Simulation summary

Crystal; System; Functional; Remark; Step-induced dipole moment μ per edge repeat (μ > 0 lowers the work function) [D]
cobalt disilicide; open [11-2] step on the (111) surface, fluorite structure, unreconstructed, terrace ending in a whole Si-Co-Si layer, one layer high, from the vicinal (153) surface with terraces 5.6 Å wide, second lowest-energy edge termination in PBEsol at midway chemical potentials, whose least coordinated atom is Si with 5 neighbours, stoichiometric; PBEsol; such dipoles came out smaller than the few measured ones; 0.168